Calculated properties

Crystal  System  Theory  Result
second intermediate in the aqueous oxidation of the Ga-As bond of Ga(OH)2(H2O)-AsH2 (a cluster model of GaAs) by Br2  3 further explicit waters, etchant at 1 mol/L, multistep oxidation; at this point: with the bond whole and no new group other than water on the metal after the oxidant has split  ωB97M-V/SMD//B3LYP-D4  Wiberg bond index of the Ga–As bond to the leaving group 0.64; intrinsic atomic orbital (IAO) charge on the Ga center 1.21 e; net atomic charge of the leaving As from IAO population analysis 0.51 e
TS1 (GaCl2(H2O)-AsH2 + HCl, Ga–As cleavage, GaAs cluster model, aq.)  3 further explicit waters, etchant at 1 mol/L, its parts already together, a path on which the metal first binds the new group; at this point: Ga-Cl forms  ωB97M-V/SMD//B3LYP-D4  Wiberg bond index of the Ga–As bond to the leaving group 0.97; intrinsic atomic orbital (IAO) charge on the Ga center 0.64 e; net atomic charge of the leaving As from IAO population analysis -0.08 e; Ga-Cl Wiberg bond order (forming bond) 0.40